Compound	Case	Theory	Remark	Trap energy E_T − E_v in Si0.75Ge0.25 band-edge reference, vertical transition -2 → -1 [eV]	Structural relaxation energy after vertical charging, q = -2 to q = -1 [eV]	Total mass-weighted displacement, -1/-2 [amu^½ Å]
silicon vacancy (V_Si) near the interface of SiO2 with (001)-oriented Si0.75Ge0.25 coherently strained to silicon	depth in Si0.75Ge0.25 = 2.2 Å relative to interface 1, first-shell neighbours 1×Ge, 3×Si	DFT-HSE06	one site in one model; one charge is only metastable; includes a wider rearrangement of the stack; the carrier is trapped on other atoms nearby; its rebonding leaves an atom further out short of a bond; not converged with the cell's size; this method missed its lab check; includes rebonding	0.59	0.43	16.1